trigonal Ca1 Mg1 O3 Zn1 (space group P3m1)
functional: PBEsol
formation energy: -2.3 eV per atom

wurtzite ZnSe (space group P63mc)
functional: PBE+D3(BJ)
formation energy: -0.7 eV per atom
lab value: ZnSe (F-43m): formation enthalpy -163 kJ/mol (298 K)